| crystal | system | method | remark | result |
|---|---|---|---|---|
| amorphous In-Ga-Zn-O (In:Ga:Zn = 1:1:4) | Zn atom (bonded to 4 O; 2.48 Å from the defect) at an O vacancy (charge 0; the missing O was bonded to 1 In, 1 Ga and 1 Zn; nearest metals Ga at 1.4 Å, In at 1.8 Å, Zn at 2.5 Å, In at 3.5 Å and In at 3.5 Å) | LAK on r²SCAN geometries | such values missed their lab check; a learned potential made the glass | quadrupole coupling C_Q of ⁶⁷Zn 19.8 MHz |
| a-InGaZnO4 obtained at a quenching rate of 3 K ps⁻¹ | Zn atom (bonded to 4 O; 2.32 Å from the defect) at interstitial H (charge +1; as a hydroxyl; nearest metals Zn at 2.3 Å, Ga at 2.4 Å, In at 2.5 Å, In at 2.8 Å and Zn at 3.0 Å) | r²SCAN | such values missed their lab check; a learned potential made the glass; includes a lasting rearrangement of the glass; the sign means little, as η is near 1 | quadrupole coupling C_Q of ⁶⁷Zn 24.0 MHz; field-gradient asymmetry η 0.91 |
| amorphous In-Ga-Zn-O (In:Ga:Zn = 5:1:3) | Zn atom (bonded to 4 O at 1.91 to 2.31 Å), pristine, quenched model 4 | r²SCAN with semicore states | such values missed their lab check; a learned potential made the glass | quadrupole coupling C_Q of ⁶⁷Zn 36.6 MHz |
| amorphous In-Zn mixed oxide with a molar In-to-Zn ratio of 1:3 | Zn atom (bonded to 4 O; 3.83 Å from the defect) at an O vacancy holding one H (charge -1; as H on metal; the missing O was bonded to 1 In and 3 Zn; nearest metals Zn at 1.5 Å, Zn at 1.8 Å, In at 2.0 Å, Zn at 2.5 Å and Zn at 3.1 Å) | HSE06 on r²SCAN geometries | such values missed their lab check; a learned potential made the glass; it may ionize in a larger cell; metals trap two of the electrons, and in HSE06 such forms are almost never as stable as charge +1 | quadrupole coupling C_Q of ⁶⁷Zn 15.4 MHz |
| amorphous In-Zn mixed oxide with a molar In-to-Zn ratio of 1:5 | Zn atom (neighbours O at 1.97, 1.97, 1.99 and 2.02 Å; nearest metal Zn at 2.89 Å; 3.48 Å from the defect) at an O vacancy (charge +2; the missing O was bonded to 4 Zn; nearest metals Zn at 1.9 Å, Zn at 2.0 Å, Zn at 2.1 Å, Zn at 2.5 Å and Zn at 2.9 Å) | r²SCAN | such values missed their lab check; a learned potential made the glass | quadrupole coupling C_Q of ⁶⁷Zn -13.2 MHz; field-gradient asymmetry η 0.80 |
| amorphous In-Ga-Zn-O (In:Ga:Zn = 1:3:2) | Zn atom (bonded to 4 O; 3.90 Å from the defect) at an O vacancy holding one H (charge +1; as H on metal; the missing O was bonded to 1 In and 2 Ga; nearest metals Ga at 1.9 Å, Ga at 1.9 Å, In at 2.7 Å, Zn at 3.4 Å and In at 3.5 Å) | HSE06 on r²SCAN geometries | such values missed their lab check; a learned potential made the glass | quadrupole coupling C_Q of ⁶⁷Zn -20.7 MHz |
| amorphous In-Ga-Zn oxide (In:Ga:Zn = 2:1:1) | Zn atom (bonded to 4 O at 1.91 to 2.02 Å), defect-free, quenched sample 2 | HSE06 on r²SCAN geometries | such values missed their lab check; a learned potential made the glass | quadrupole coupling C_Q of ⁶⁷Zn -19.8 MHz |
| amorphous In-Ga-Zn-O (In:Ga:Zn = 4:1:1) | Zn atom (bonded to 4 O at 1.89 to 2.08 Å), pristine, quenched model 3 | LAK on r²SCAN geometries | such values missed their lab check; a learned potential made the glass | quadrupole coupling C_Q of ⁶⁷Zn 34.7 MHz |
| amorphous In-Ga-Zn-O (In:Ga:Zn = 1:2:1) | Zn atom (bonded to 4 O; 2.58 Å from the defect) at interstitial H (charge -1; as a hydroxyl; nearest metals Zn at 2.4 Å, Ga at 2.5 Å, Zn at 2.6 Å, Ga at 2.7 Å and Zn at 2.7 Å) | LAK on r²SCAN geometries | such values missed their lab check; a learned potential made the glass; it may ionize in a larger cell; metals trap two of the electrons, and in HSE06 such forms are almost never as stable as charge +1; the sign means little, as η is near 1 | quadrupole coupling C_Q of ⁶⁷Zn -22.3 MHz |
| amorphous In-Ga-Zn-O (In:Ga:Zn = 1:1:2) | Zn atom (bonded to 4 O at 1.91 to 2.05 Å), pristine, quenched model 5 | r²SCAN with semicore states | such values missed their lab check; a learned potential made the glass; the sign means little, as η is near 1 | quadrupole coupling C_Q of ⁶⁷Zn -10.2 MHz |
| amorphous In-Ga-Zn-O (In:Ga:Zn = 4:2:3) | Zn atom (neighbours O at 1.85, 1.90 and 2.04 Å; nearest metal Ga at 3.15 Å; 1.81 Å from the defect) at an O vacancy (charge +2; the missing O was bonded to 2 In, 1 Ga and 1 Zn; nearest metals Zn at 1.8 Å, Ga at 2.5 Å, In at 2.6 Å, In at 2.7 Å and Zn at 3.5 Å) | r²SCAN | such values missed their lab check; a learned potential made the glass; the structure isn't a minimum in HSE06 | quadrupole coupling C_Q of ⁶⁷Zn 48.7 MHz; field-gradient asymmetry η 0.77 |
| amorphous In-Ga-Zn-O (In:Ga:Zn = 3:1:1) | Zn atom (bonded to 4 O at 1.90 to 2.13 Å), pristine, quenched model 3 | r²SCAN with semicore states | such values missed their lab check; a learned potential made the glass; the sign means little, as η is near 1 | quadrupole coupling C_Q of ⁶⁷Zn 34.6 MHz |
| amorphous In-Ga-Zn-O (In:Ga:Zn = 2:1:3) | Zn atom (bonded to 4 O at 1.90 to 2.08 Å) (the lower in coupling of 2 such), pristine, quenched model 1 | LAK on r²SCAN geometries | such values missed their lab check; a learned potential made the glass; the sign means little, as η is near 1 | quadrupole coupling C_Q of ⁶⁷Zn 18.6 MHz |
| amorphous In-Zn oxide (In:Zn = 1:2) | Zn atom (bonded to 3 O; 3.81 Å from the defect) at an O vacancy holding one H (charge -1; as H on metal; the missing O was bonded to 1 In and 2 Zn; nearest metals Zn at 1.8 Å, Zn at 2.0 Å, In at 2.2 Å, In at 3.2 Å and Zn at 3.3 Å) | LAK on r²SCAN geometries | such values missed their lab check; a learned potential made the glass; it may ionize in a larger cell; metals trap two of the electrons, and in HSE06 such forms are almost never as stable as charge +1 | quadrupole coupling C_Q of ⁶⁷Zn 51.3 MHz |
| amorphous In-Ga-Zn-O (In:Ga:Zn = 2:1:2) | Zn atom (neighbours O at 1.93, 2.03, 2.05 and 2.14 Å; H at 1.79 Å; nearest metal Zn at 2.88 Å; 1.79 Å from the defect) at interstitial H (charge -1; as H on metal; nearest metals Zn at 1.8 Å, In at 1.8 Å, Zn at 3.0 Å, Ga at 3.0 Å and In at 3.0 Å) | LAK on r²SCAN geometries | such values missed their lab check; a learned potential made the glass; usually not the lowest form at this charge; includes a lasting rearrangement of the glass | quadrupole coupling C_Q of ⁶⁷Zn 19.7 MHz; field-gradient asymmetry η 0.79 |
| amorphous In-Ga-Zn oxide (In:Ga:Zn = 1:3:6) | Zn atom (bonded to 4 O at 1.92 to 2.00 Å), defect-free, quenched sample 4 | LAK on r²SCAN geometries | such values missed their lab check; a learned potential made the glass | quadrupole coupling C_Q of ⁶⁷Zn 14.2 MHz |
| amorphous In-Zn oxide (In:Zn = 1:1) | Zn atom (bonded to 5 O; 3.58 Å from the defect) at an O vacancy (charge 0; the missing O was bonded to 4 In; nearest metals In at 1.9 Å, In at 2.1 Å, In at 2.2 Å, In at 2.4 Å and Zn at 3.5 Å) | LAK on r²SCAN geometries | such values missed their lab check; a learned potential made the glass; it may ionize in a larger cell | quadrupole coupling C_Q of ⁶⁷Zn -12.2 MHz |